Calculated properties

| compound | symmetry | system | functional | Co–Ti separation in the most stable configuration found [Å] |
|---|---|---|---|---|
| copper | Fm-3m, cubic | Co-Ti complex formed by replacing two Cu atoms with one Co and one Ti, 108-site supercell | r²SCAN | 2.48 |